First-principles data

With r2SCAN molecular dynamics, we obtain for the recoil ejection of CuCl from the surface of Cl-modified Cu(110) (8.4 Cl nm⁻² added to the bare surface) (collective kick of the CuCl unit (shared ligands in) along the surface normal, outward, 7 Cu–Cu, 1 Cu–Cl and 2 Cl–Cu bonds to the surface, Cu at −1.82 Å relative to the highest atom, 0.72 nm² cell, 0 K, one 5.587 eV trajectory) a kinetic energy of CuCl along the surface normal at t = 16.34 fs of 4.89 eV, a kinetic energy of CuCl along the surface normal at t = 33.98 fs of 3.97 eV, a kinetic energy of CuCl along the surface normal at t = 51.83 fs of 3.50 eV, a kinetic energy of CuCl along the surface normal at t = 71.16 fs of 3.11 eV, a kinetic energy of CuCl along the surface normal at t = 91.88 fs of 2.71 eV and a kinetic energy of CuCl along the surface normal at t = 114.77 fs of 2.27 eV. Calculations on monoclinic P21/c ZrO2 with 3.12% Sr substitution on the cation sublattice and, on the O sublattice, 1.56% charge-compensating plus 1.56% uncompensated vacancies (fully relaxed Zr31SrO62 supercell, one special quasi-random structure) with r2SCAN+rVV10 (remark: not checked against measurements) yield a minimum pseudocubic lattice parameter of 5.129 Å, an intermediate pseudocubic lattice parameter of 5.244 Å and a longest pseudocubic lattice parameter of 5.287 Å. With CCSD(T)//ωB97X-D3(BJ), we obtain for the protolytic elimination of CH4 from AlH(CH3)2 + CH3SH to form AlH(CH3S)(CH3) in the gas phase (remark: the same calculation in ωB97M-V missed its lab check on activation energies) an activation enthalpy at 298 K relative to the separated reactants on the singlet surface of 17.5 kJ mol⁻¹. Calculations on gaseous W(NtBu)2(NMe2) (name: bis(tert-butylimido)(dimethylamido)tungsten) with binary-encounter-Bethe (BEB) theory on G0W0 levels//ωB97X-D3(BJ) (remark: not checked against measurements) yield a total electron-impact ionization cross section at 8 eV of 0.0969 Å², a total electron-impact ionization cross section at 10 eV of 1.10 Å², a total electron-impact ionization cross section at 12 eV of 2.82 Å², a total electron-impact ionization cross section at 15 eV of 7.41 Å², a total electron-impact ionization cross section at 20 eV of 17.2 Å² and a total electron-impact ionization cross section at 30 eV of 30.7 Å². Calculations on solid Cr(C6H5F)(CO)3 (C6H5F has SMILES Fc1ccccc1) (P21/c molecular crystal with 4 formula units in the primitive unit cell) with r2SCAN+rVV10//rev-vdW-DF2 (remark: the same calculation in rev-vdW-DF2 missed its lab check on differences between like compounds; melting and decomposition are ignored) yield a vapour pressure at 25 °C expressed as log₁₀(p/Pa) of -2.0, a vapour pressure at 75 °C expressed as log₁₀(p/Pa) of 0.6, a vapour pressure at 125 °C expressed as log₁₀(p/Pa) of 2.5 and a temperature giving 1 Torr saturation vapor pressure over the solid of 388 K. With G0W0@ωB97X-D3(BJ)//ωB97X-D3(BJ), we obtain for gaseous Mo(PF3)3 (name: tris(trifluorophosphine)molybdenum) (remark: not checked against measurements) an electron binding energy of occupied level 13, numbered downward from the highest with degenerate levels taken together of 22.1 eV, an electron binding energy of occupied level 14, numbered downward from the highest with degenerate levels taken together of 37.7 eV and an electron binding energy of occupied level 15, numbered downward from the highest with degenerate levels taken together of 39.2 eV. With RPBE on rescaled rev-vdW-DF2 geometries, we obtain for Si-terminated C49-TiSi2(021) with one Ti atom 1.3 Å below the surface replaced by S (a < c < b axis convention, S leaves the site on relaxation) (remark: the same calculation in rev-vdW-DF2 missed its lab check on pure metals; the real surface would probably be partly covered by its own adatoms; metastable, as the impurity lies lower away from the site; reference state: metastable, as a structure with a displaced host atom lies lower) a seg. energy (ref. like site at depth 4.5 Å, negative favors this site) of -1.88 eV. Calculations on B migration by the interstitial mechanism in RuO2 [P42/mnm] (in the fastest direction, along [001]) with RPBE + harmonic transition-state theory on rescaled r2SCAN geometries and vibrations (remark: not checked against measurements; run without spin, though r2SCAN would give the crystal moments) yield a log₁₀ D (D in m²/s) at 100 °C of -22.3, a log₁₀ D (D in m²/s) at 400 °C of -15.1, a log₁₀ D (D in m²/s) at 800 °C of -11.7, an Arrhenius activation energy E_a of diffusion at 400 °C of 1.21 eV and a log₁₀ of the diffusivity prefactor in m²/s at 400 °C of -6.0. With RPBE//r2SCAN+rVV10, we obtain for the reaction Hf* + 4 F* + 4 SiH4(g) → Hf vacancy + HfH4(g) + 4 SiH3F(g) at a top Hf atom (originally bonded to 6 F) on a-HfF4 (1.39 nm² supercell) (remark: r2SCAN+rVV10 missed its lab check on which materials etch; one site of one small amorphous model) an overall reaction energy, normalized per atom removed of 5.75 eV. Calculations on interstitial H in amorphous In-Si oxide (In:Si = 14:1) (152-atom sample no. 2) with r2SCAN + transition-state theory (remark: a learned potential made the glass; the activation energy is too high, to judge by measurements on In-Ga-Zn oxides) yield a log D (base 10, D in cm²/s) for the +1 charge state at 100 °C of -17.1, a log D (base 10, D in cm²/s) for the +1 charge state at 200 °C of -13.9, a log D (base 10, D in cm²/s) for the +1 charge state at 300 °C of -11.9 and a log D (base 10, D in cm²/s) for the +1 charge state at 400 °C of -10.4. With optB88-vdW//rev-vdW-DF2, we obtain for the reaction 11/7 Mo5Si3(s) + Mo(N(CH3)2)4(g) → 6/7 MoSi2(s) + Si3N4(s) + 8 MoC(s) + 12 H2(g) (remark: this method missed its lab check, putting depositions too far uphill) a reaction energy without zero-point or thermal corrections of -6.25 eV, a free energy of reaction, ΔG_r, at 200 °C and a partial pressure of 1 bar for each gas of -14.17 eV, a free energy of reaction, ΔG_r, at 300 °C and a partial pressure of 1 bar for each gas of -15.27 eV and a free energy of reaction, ΔG_r, at 400 °C and a partial pressure of 1 bar for each gas of -16.40 eV. With RPBE//r2SCAN+rVV10, we obtain for the removal of one surface atom as SiH2(g) on Si(111), each top Si atom capped by one H, after adsorption of 3.5 H nm⁻² (1.15 nm² supercell) (remark: not checked against measurements; a rebuilt layer, which a real surface needn't reach; an upper bound) an energy cost of removal at the easiest site found, with any ligands abstracted from the surface of 2.46 eV.